Computed values

formula  space group  method  remark  result
Pm-3m ScAl3(100) on C2/c V2Se9(110)  -  r2SCAN+rVV10 with HSE06 band edges  this method failed a lab check: a barrier's change between two metals on one substrate  electron barrier height 0.638 eV; hole barrier height 0.896 eV
Hf3AlN(001) (Cmcm) on a ZnS(10-10) (P63mc) [4H polytype] substrate  -  r2SCAN+rVV10  -  closest atomic contact across the interface 2.12 angstrom; dipole potential step across the interface -0.426 eV
Mg(10-10) (P63/mmc) on a Ru5Si3(010) (Pbam) substrate  -  r2SCAN+rVV10  -  work of separation (WoS) 2.68 J m-2; closest atomic contact across the interface 2.64 angstrom; interfacial contact potential -0.979 eV
ThN(100) (Fm-3m) on a Sb2Se3(100) (Pnma) substrate  -  r2SCAN+rVV10  -  closest atomic contact across the interface 2.78 angstrom; dipole potential step across the interface -1.87 eV
Sc3InN(100) (Pm-3m) on a TaN(100) (Fm-3m) substrate  -  r2SCAN+rVV10  -  work of separation (WoS) 4.06 J m-2; closest atomic contact across the interface 2.13 angstrom; interfacial contact potential 0.263 eV
F-43m SiC(110) on P63/mmc BN(0001)  -  r2SCAN+rVV10  -  work of separation (WoS) 0.373 J m-2; closest atomic contact across the interface 3.22 angstrom; dipole potential step across the interface 0.495 eV
Y5Ge3 on top of Si(111)  -  r2SCAN with HSE06 band edges  -  electron barrier height 0.335 eV; hole barrier height 0.784 eV
R-3m BaGeF6(01-12) on P3121 Se(10-10)  -  r2SCAN+rVV10  -  work of separation (WoS) 0.259 J m-2; closest atomic contact across the interface 2.84 angstrom; dipole potential step across the interface 0.165 eV
Ni(100) (Fm-3m) on a NaInSe2(10-11) (R-3m) substrate  -  r2SCAN+rVV10  this method failed a lab check: work of separation  work of separation (WoS) 2.01 J m-2
Mg4Ta2O9(0001) (P-3c1) covered by GeO2(101) (P42/mnm)  -  r2SCAN+rVV10 with HSE06 band edges  -  VBO (film relative to the substrate) -2.21 eV; CBO (film relative to the substrate) -4.35 eV
Ba4Sb2O(101) (I4/mmm) covered by FeP2(010) (Pnnm)  -  r2SCAN+rVV10 with HSE06 band edges  -  VBO (film relative to the substrate) -0.516 eV; CBO (film relative to the substrate) 0.143 eV
YSi2(10-10) (P6/mmm) on a CuAlTe2(110) (I-42d) substrate  -  r2SCAN+rVV10  this method failed a lab check: work of separation  work of separation (WoS) 0.867 J m-2
LaOBr on MoO3  -  r2SCAN+rVV10 with HSE06 band edges  -  CBO (top layer relative to the bottom layer) 4.21 eV
β-AlGaO3/β-(AlxGa1−x)2O3 (x = 0.375) heterojunction, pseudomorphic on β-Al0.5Ga1.5O3(010)  -  a dielectric-dependent hybrid + SOC  this method failed a lab check: barrier for holes  VBO (first layer relative to the second layer) -0.0242 eV
PtSe2 on ZrNCl  -  r2SCAN+rVV10  -  E_b 12.7 meV/Å²; van der Waals gap 3.44 angstrom; interlayer dipole step 0.100 eV
monoclinic ZrTiC  C2/m, no. 12  r²SCAN  -  shear modulus 68 GPa; E-modulus 173 GPa